Calculated properties

Task: estimate the transition-state theory with Eckart tunneling on r²SCAN-D4//ωB97X-D3(BJ) result for the gas-phase formation of ZrClI3 and HCl from ZrCl2I2 and HI by protonolysis (remark: the same calculation in ωB97M-V missed its lab check on rates).
Answer: log10 of the rate constant in cm³ molecule⁻¹ s⁻¹ (100 °C, high-pressure limit) -17.3, log10 of the rate constant in cm³ molecule⁻¹ s⁻¹ (200 °C, high-pressure limit) -16.5, log10 of the rate constant in cm³ molecule⁻¹ s⁻¹ (300 °C, high-pressure limit) -15.9 and log10 of the rate constant in cm³ molecule⁻¹ s⁻¹ (400 °C, high-pressure limit) -15.5

Q: What does hybrid DFT (HSE06) give for the As interstitial (As_i) in CdMg3Te4 (space group P-43m, #215) (alloy with an ordered atomic arrangement) (remark: a lower state may be missing; the guest may have taken a host atom's site; spin-orbit coupling matters here, and is left out; the host's gap may be too narrow; this method missed its lab check)?
A: The transition level above valence band (+3/+1) is 0.42 eV and the transition level below conduction band (+3/+1) is 2.33 eV.

Q: What does HSE06 on r²SCAN+rVV10 geometries give for cation-codoped polar orthorhombic Hf0.5Zr0.5O2 containing Sr (6.25% of cation sites) and Ta (12.5% of cation sites) (0 GPa, one Hf13Zr13Ta4Sr2O64 quasirandom supercell, spatially uniform +P to −P switching, tetragonal pathway)?
A: The theoretical band gap (at the transition state) is 5.2 eV.

Q: What does ωB97M-V/SMD//B3LYP-D4 give for the aqueous cleavage of the Si-Ge bond of SiH(GeH3)(OH)-GeH3 (a cluster model of SiGe) by HF with H3O⁺ (3 further explicit waters, etchant at 1 mol/L, its parts already together, associative path) (remark: this method missed its lab check; ωB97M-V's barriers for Ge and SiGe are far above those from measured etch rates)?
A: The Gibbs energy barrier at 25 °C (largest rise from the reactants or any minimum reached first) is 90.5 kJ/mol and the log10 of the Eyring rate per bond in s⁻¹ (25 °C, 1 mol/L of preassociated etchant) is -3.1.

Task: estimate the HSE06 on r²SCAN geometries result for a periodically ordered alloy containing 1 Al_Ge per 16 Ge lattice sites in Ge (space group Fd-3m, #227) (F-43m Ge15Al cell, zero net charge, (111)[11-2] shear deformation with all other strains free to relax) (remark: not checked against measurements; a rough estimate, from a coarse k-mesh; earlier instabilities weren't tested).
Answer: ideal shear strength (estimated at r2SCAN's peak strain) 6.07 GPa

Q: What does rev-vdW-DF2//r²SCAN+rVV10 give for the reaction O-H* + SiBr4 → O-SiBr3* + HBr (first ligand exchange) on hydroxylated α-Al2O3(0001) surface bearing 15.3 bridging OH per nm² (cell area 1.37 nm²) (remark: r2SCAN+rVV10 missed its lab check on barriers)?
A: The activation barrier (from the adsorbed state) is 0.91 eV, the transition-state energy (relative to the separated reactants) is 0.42 eV and the overall barrier (largest rise from any state to a later one, desorption included) is 0.91 eV.

Q: What does RPBE + harmonic transition-state theory on rescaled r²SCAN geometries and vibrations give for migration of the F interstitial in Pd (space group Fm-3m, #225) (P_HF = P_H2 = 1 bar, hypothetical dilute solution with compound formation suppressed) (remark: not checked against measurements; run without spin, though r2SCAN would give the crystal moments)?
A: The log10 of the permeability in atoms/(m s) (100 °C) is -38.6, the log10 of the permeability in atoms/(m s) (400 °C) is -13.2 and the log10 of the permeability in atoms/(m s) (800 °C) is -1.3.

Q: What does harmonic transition-state theory on optB88-vdW//rev-vdW-DF2 give for the reaction CH3CH(CH3)OH* → CH3C(CH3)OH* + H* on Ir(111) precovered with 1.9 (EtCp) per nm² (1.61 nm² cell) (remark: the same calculation in rev-vdW-DF2 missed its lab check on clean surfaces' barriers; may be too fast, as any rise to the separated fragments isn't counted)?
A: The log10 of the forward rate constant in s⁻¹ (200 °C) is 5.0, the log10 of the forward rate constant in s⁻¹ (300 °C) is 6.3 and the log10 of the forward rate constant in s⁻¹ (400 °C) is 7.3.

Q: What does PBEsol ΔSCF on HSE06 geometries give for a Si atom (bonded to 3 Si at 2.31 to 2.36 Å and 1 Sb at 2.62 Å; bonded to the added Sb; 2.0 Å into the Si from the interface) at a Si dangling bond (backed by two Si and one O) with Sb in place of the Si (charge 0; 0.1 Å into the Si from the interface) in a stack of HfO2 on Si(001) (remark: atoms' shifts narrowly missed their lab check; one small model of the interface; the frozen core made Si's shifts 12% too large in test molecules)?
A: The core-level Si 2p binding-energy shift (relative to the mean line inside the Si without the defect) is -0.03 eV, the initial-state part of the Si 2p shift (relative to the mean line inside the Si without the defect) is -0.03 eV and the final-state (screening) part of the Si 2p shift (relative to the mean line inside the Si without the defect) is 0.00 eV.

Q: What does LAK ΔSCF on r²SCAN geometries give for an O atom (neighbours Ga at 1.84 Å (which has 4 O), Zn at 1.95 Å (4 O), Zn at 1.98 Å (5 O), Zn at 2.29 Å (4 O); 3.01 Å from the defect) at interstitial H (charge -1; as H on metal; nearest metals Zn at 1.6 Å, Zn at 1.7 Å, In at 2.9 Å, In at 2.9 Å and Zn at 3.0 Å) in amorphous phase of In-Ga-Zn-O with 1:1:4 cation stoichiometry (remark: not checked against measurements; a learned potential made the glass; usually not the lowest form at this charge; without the cell's charged background, about 0.2 eV higher per unit of positive charge)?
A: The core-level O 1s binding-energy shift (relative to its element's mean in the defect-free film) is 0.28 eV.

Q: What does r²SCAN on HSE06 geometries give for the Sb-Au pair (SbSi–AuSi) in diamond cubic Si (charge +1, spin 1/2, about Cs symmetry, nucleus: Si with 4 Si at 2.35 to 2.37 Å, 6.07 Å from the atom with the most spin, mean of 2 alike) (remark: the ground state is unsure; the isotropic part lacks core polarization)?
A: The isotropic ²⁹Si hyperfine coupling a is -18.3 MHz and the axial ²⁹Si hyperfine coupling b (A∥ = a + 2b) is -4.42 MHz.

Task: estimate the rev-vdW-DF2 result for the band of the O-H stretch of weakly hydrogen-bonded OH bonded to two Zn (one mode per cell) at the reacting site after the step O-H* + MoO2Cl2 → O-MoO2Cl* + HCl on a-InGaZnO4 with 6.9 surface OH sites per nm² (1.2 nm² surface cell) (remark: not checked against measurements; one small patch, and a learned potential made the glass; the product may have lower forms).
Answer: infrared intensity (per cell, field normal to the surface) 52 km/mol

Q: What does hybrid DFT (HSE06) give for Ag on Hf's site in HfZrO4 (space group Pc) (polar orthorhombic phase, Hf and Zr in alternate (001) planes, charge 0, spin 1/2, about C1 symmetry, nucleus: Hf with 8 O at 2.04 to 2.69 Å, 2.69 Å from the atom with the most spin) (remark: hardly checked against measurements for such a metal; the isotropic part lacks core polarization)?
A: The isotropic ¹⁷⁷Hf hyperfine coupling a is -9.02 MHz and the axial ¹⁷⁷Hf hyperfine coupling b (A∥ = a + 2b) is -0.43 MHz.

Q: What does rev-vdW-DF2 give for Ru(CH2CHCH2)2(cod) adsorbed on Ru(0001) precovered with 7.5 NH per nm² (1.59 nm² cell, cod: 1,5-cyclooctadiene) (remark: this method missed its lab check on clean surfaces; it may split as it lands; the layer has a lower arrangement that the search missed; it binds differently on the clean surface)?
A: The change in adsorption energy from the clean surface (positive if weaker) is 0.65 eV.

Task: estimate the LDA on r²SCAN+rVV10 geometries result for a freestanding (001)-oriented ZrO2 thin film 6 cation layers thick, cut from the ferroelectric orthorhombic Pca2_1 phase (polar axis c, with 1 × (O²⁻ added on the positive face and O²⁻ taken off on the negative face) per 27 Å² cell, faces named by its polarization as cut) (remark: not checked against measurements; the film left that phase as it relaxed, and what it became depends on the search; rough, as the bare film leaves this phase).
Answer: energy change from the bare film (per pair of charges put on the faces, negative if favorable) -0.002 eV

Task: estimate the r²SCAN+rVV10 result for the reaction P-O + HBr → P-Br + H-O of one molecule with one P-O bond in borophosphosilicate glass with three B and two P to 14 Si (modelled as Si28B6P4O75) (at one 1.56 Å bond picked as typical, with the attacked P bonded to 4 O, and the leaving O to 1 P and 1 Si at an angle of 143° to the bond, in the product) (remark: the glass is a bond-switching model; other bonds change too).
Answer: Bader charge of the attacked P 3.35 e, Bader charge of the leaving O -1.48 e, Bader charge of the molecule's Br -0.32 e and Bader charge of the transferred H 0.64 e

Q: What does transition-state theory on r²SCAN+rVV10 give for the reaction La-O-H* + ZrCl4 → La-O-ZrCl3* + HCl (next cycle's ligand exchange; following O-H* + LaCp3 → O-La(C5H5)2* + CpH and then O-La(C5H5)2* + H2O → O-La(C5H5)(OH)* + CpH and then O-La(C5H5)(OH)* + H2O → O-La(OH)2* + CpH; the grafted La is bonded to two O and two OH of the surface) on SiO2(101) (α-cristobalite, 4.9 single silanols/nm²) (cell area 1.63 nm²) (remark: this method missed its lab check on barriers; a lower path may exist; the products lie above the transition state; the starting surface has a lower form)?
A: The log10 of the rate constant of crossing the barrier in s⁻¹ (from the adsorbed state, 100 °C) is -1.2, the log10 of the rate constant of crossing the barrier in s⁻¹ (from the adsorbed state, 200 °C) is 2.0, the log10 of the rate constant of crossing the barrier in s⁻¹ (from the adsorbed state, 300 °C) is 4.0 and the log10 of the rate constant of crossing the barrier in s⁻¹ (from the adsorbed state, 400 °C) is 5.5.

Task: estimate the harmonic transition-state theory on optB88-vdW//rev-vdW-DF2 result for the reaction Ru(dmbd)(CO)3* → Ru(dmbd)(CO)2* + CO* on Al-terminated RuAl(100) precovered with 1.2 dmbd per nm² (1.61 nm² cell, dmbd: 2,3-dimethylbutadiene) (remark: the same calculation in rev-vdW-DF2 missed its lab check on clean surfaces' barriers; the barrier may be far too high, as the path may not begin at the reactant's lowest pose; the saddle has no imaginary mode on a rigid slab; any barrier to entering the layer is left out; may be too fast, as any rise to the separated fragments isn't counted).
Answer: log10 of the reaction probability per collision from the gas (300 °C, if the layer doesn't block it) -2.3

Q: What does LC-ωPBE-D3(BJ)/SMD//B3LYP-D4 give for the aqueous cleavage of the Si-O bond of Si(C(CH3)3)(CH3)2-OSiH3 (a cluster model of a silylated oxide or low-k film) by H3PO4 (3 further explicit waters, etchant at 1 mol/L, direct path with no adduct) (remark: this method missed its lab check)?
A: The Gibbs energy of the reactant complex relative to the separated reactants (25 °C) is 24.7 kJ/mol, the Gibbs energy of the transition state relative to the separated reactants (Si-O forms, Si-O breaks and 3 H transfers, 25 °C) is 131.5 kJ/mol and the Gibbs energy of the product complex relative to the separated reactants (25 °C) is 11.2 kJ/mol.

Task: estimate the HSE06-D3(BJ)//r²SCAN+rVV10 with a CCSD(T) cluster correction result for the etch step (*N)2(*NH)SiF + HF(g) → (*N)2SiF2···*NH2 (HF adding across the Si-N back bond (to *NH), with a neighbouring group of the surface as the proton's relay) on β-Si3N4(0001) with OH and NH coverages of 6.0 and 6.0 nm⁻² (cell area 1.50 nm²) (remark: not checked against measurements; the surface is metastable, as it has a lower form).
Answer: adsorption energy before reaction (negative if bound) -0.56 eV

Q: What does r²SCAN on HSE06 geometries give for the H-Ag pair (H_i–Ag_Zn) in wurtzite OZn (space group P6_3mc, #186) (spin-1/2 center with charge +1, near-Cs symmetry) (remark: sensitive to the k-mesh)?
A: The net spin on all the Ag atoms is 0.33 electrons, the net spin on all the H atoms is -0.01 electrons, the net spin on all the O atoms is 0.62 electrons and the net spin on all the Zn atoms is 0.06 electrons.

Q: What does r²SCAN with half a core hole give for an O atom (neighbours Zn at 1.97 Å (which has 4 O), In at 2.09 Å (4 O), In at 2.16 Å (6 O), Zn at 2.23 Å (4 O); 2.84 Å from the defect) at an O vacancy (charge 0; the missing O was bonded to 3 In; nearest metals In at 2.0 Å, In at 2.3 Å, In at 2.6 Å, Zn at 3.2 Å and Zn at 3.3 Å) in indium zinc oxide (amorphous, 1 In per 1 Zn) (remark: such values missed their lab check; a learned potential made the glass; it may ionize in a larger cell)?
A: The shift of the onset of the O K-edge absorption (relative to the same atom without the defect) is -0.75 eV and the shift of the centroid of the O K-edge absorption (relative to the same atom without the defect) is -0.16 eV.

Task: estimate the optB88-vdW//rev-vdW-DF2 result for the loss of one H atom from adsorbed N2H4 to the Mo(321) surface, leaving NH2NH* and H*, at a chlorine precoverage of 7.2 atoms per nm² (simulation cell of 1.11 nm² in the surface plane) (remark: the same calculation in rev-vdW-DF2 missed its lab check on clean surfaces' barriers).
Answer: activation barrier from the adsorbed reactant 0.77 eV, reverse activation barrier from the separately adsorbed products 1.22 eV and energy of the transition state less that on the clean surface, both relative to the gas 0.16 eV

Task: estimate the PBEsol on HSE06 geometries result for the vacancy-Nb pair (VO–NbHf) in monoclinic HfO2 (charge -2, spin 1/2, on the O site with 4 Hf at a mean 2.20 Å, about C1 symmetry, nucleus: Nb with 6 O at 2.08 to 2.36 Å, part of the defect and with the most spin) (remark: transition-metal guests' couplings missed their lab check; much of the isotropic part may be the PAW potential's error; the PAW potential put a test molecule's isotropic part far off; the orbital term is left out, and may be large).
Answer: isotropic ⁹³Nb hyperfine coupling a -88.7 MHz

Q: What does hybrid DFT (HSE06) give for O_i near the m-HfO2(001)/a-SiO2 interface (host a-SiO2, depth from interface 2: 5.4 Å, bonded neighbors: 2 Si at q = 0, 2 Si at q = -2) (remark: one site in one model; a metastable level; the defect moves or rebonds away from this site; not converged with the cell's size; this method missed its lab check)?
A: The transition level above valence band of monoclinic HfO2 (-1/-2) is 1.69 eV, the transition level below conduction band of monoclinic HfO2 (-1/-2) is 3.99 eV, the transition level above valence band of amorphous SiO2 (-1/-2) is 2.25 eV and the transition level below conduction band of amorphous SiO2 (-1/-2) is 5.23 eV.

Task: estimate the PBEsol (partly with r²SCAN force constants) + T-matrix result for a substitutional Co atom (CoC) in cubic diamond (C) (charge state +1) (remark: not checked against measurements; from a small supercell, whose images affect the defect strongly).
Answer: lowest resonant phonon-scattering frequency (sharp or broad, from the scattering phase shifts) 7.7 THz

Task: estimate the r²SCAN+rVV10 result for the reaction Ti-O + NH3 → Ti-NH2 + H-O of one molecule with one Ti-O bond in amorphous TiSi2O6 (at one 1.82 Å bond picked for a low transition state, with the attacked Ti bonded to 6 O, and the leaving O to 1 Si and 1 Ti at an angle of 140° to the bond) (remark: barely checked against measurements; a learned potential made the glass; other bonds change too; probably about 0.2 eV too low, to judge by coupled cluster on molecules; the search is unsure in glasses with a metal; the attacked bond doesn't fully break).
Answer: transition-state energy (relative to the free gas and the empty glass) 0.13 eV

Task: estimate the LC-ωPBE-D3(BJ)/SMD//B3LYP-D4 result for HCl-mediated Ga–N bond scission in the GaN model cluster Ga(OH)F(H2O)-NHGa(OH)2(H2O) in water (3 extra explicit H2O, [preassociated etchant] = 1 M, via initial coordination of the entering group to the metal) (remark: this method missed its lab check; includes the metal's uptake of water; the metal may hold too few waters; forms with a further bridge, which can be much lower, were left out).
Answer: Gibbs energy of the reactant complex relative to the separated reactants (25 °C) -27.3 kJ/mol, Gibbs energy of the first transition state relative to the separated reactants (Ga-Cl forms, 25 °C) -6.1 kJ/mol, Gibbs energy of the intermediate relative to the separated reactants (with the bond whole and a new group other than water on the metal, 25 °C) -44.0 kJ/mol, Gibbs energy of the second transition state relative to the separated reactants (Ga-N breaks, 25 °C) 18.0 kJ/mol and Gibbs energy of the product complex relative to the separated reactants (25 °C) -55.8 kJ/mol

Task: estimate the DFT (r2SCAN) result for migration of the Rh interstitial in CNb (space group Fm-3m, #225).
Answer: Bader charge of Rh (at the transition state) -0.25 e, magnetic moment of Rh (at the transition state) 0 μB, relaxation volume (at the transition state) 23.3 Å³, shortest Rh-C distance (at the transition state) 1.93 Å and shortest Rh-Nb distance (at the transition state) 2.12 Å

Q: What does LAK on r²SCAN geometries give for an O atom (bonded to 1 In and 2 Ga at 1.82 to 2.26 Å) in amorphous phase of In-Ga-Zn-O with 1:2:1 cation stoichiometry (quenched, defect-free, sample ID 6) (remark: such values missed their lab check; a learned potential made the glass)?
A: The quadrupole coupling C_Q of ¹⁷O is 4.99 MHz.

Q: What does DFT (r2SCAN) give for a near-interface Ga dangling bond with three N back-bonds at Al2SiO5/GaN(0001) (0.9 Å into the GaN from interface 1, the Ga face, (0001), of GaN against Al2SiO5, total charge 0, reaction: among the atoms of Ga• + H2, a step that breaks H-H and forms Ga-H) (remark: one path at one site in one model; the end was held apart, and is no minimum; not checked against measurements)?
A: The reaction energy (final less initial state) is 0.43 eV.

Q: What does LAK on r²SCAN geometries give for an O atom (bonded to 4 Zn; 3.09 Å from the defect) at an O vacancy holding one H (charge +1; as H on metal; the missing O was bonded to 1 Ga and 2 Zn; nearest metals Ga at 1.8 Å, Zn at 1.9 Å, Zn at 2.4 Å, Zn at 3.3 Å and Zn at 3.6 Å) in gallium zinc oxide (amorphous, 1 Ga per 5 Zn) (remark: such values missed their lab check; a learned potential made the glass)?
A: The quadrupole coupling C_Q of ¹⁷O is -1.25 MHz.